Simulation summary

When GaGeSi3As (P2_12_12_1) is calculated with r2SCANh, the energy of formation is -0.1 eV/atom. We ran Boltzmann equation in PET-MAD, on a structure that the potential relaxed and DFT didn't on LaAlTeO6 (P312) (temperature: 300) and found that its mean lattice thermal conductivity at 300 K by the Boltzmann equation in a learned potential is 8.40 W/(m K), its lattice thermal conductivity in its best direction at 300 K by the Boltzmann equation in a learned potential is 8.62 W/(m K), its lattice thermal conductivity in its worst direction at 300 K by the Boltzmann equation in a learned potential is 7.96 W/(m K), its ratio of the best direction's lattice thermal conductivity to the worst's at 300 K by the Boltzmann equation in a learned potential is 1.08, its mean lattice thermal conductivity with one isotope of each element at 300 K by the Boltzmann equation in a learned potential is 8.45 W/(m K) and its mean width of the phonons, as a share of their frequency, at 300 K by the Boltzmann equation in a learned potential is 1.14 %. When Sc3Hf2WOs6 (P-3m1) is calculated with phonons alone in r2SCAN, at 300 K, the mean free path of electrons at 300 K in r2SCAN is 48.6 nm. We ran PBEsol on a (110)-oriented Y2BC2 surface (I4/mmm) and found that its work function is 2.8 eV. When KVCl6 (R-3) is calculated with DD-RSH-CAM, the calculated band gap is 2.9 eV. We ran r2SCAN on Ba3Mg2As2F4 (I4/mmm) and found that its density is 4.65 g/cm³, its energy above competing phases is 1 meV/atom and its cohesive energy is 4.54 eV/atom. We ran r2SCAN on orthorhombic CaNbO3 (wavelength: 633, thickness: 10) and found that its least plasma energy over polarisations is 3.29 eV, its ratio of the second-greatest to the greatest of the three principal plasma energies is 0.97, its width of the clear window above the lowest plasmon is 2.63 eV, its reflectance at 633 nm is 41 %, its plasmonic quality −ε1/ε2 at 633 nm is 0.90 and its lightness L* is 38. Experimentally, SiC (F-43m) has a smallest direct gap of 6.0 eV (3C, 298 K) and a density of 3.2 g/cm³ (3C, 300 K). When 3C-SiC (F-43m) is calculated with HSE06, the calculated least direct gap is 5.72 eV and the density is 3.24 g/cm³.